{"compound": "olivine-type CaMnGeO4", "method": "r²SCAN+U", "magnetic moment [μB per atom]": 0.0}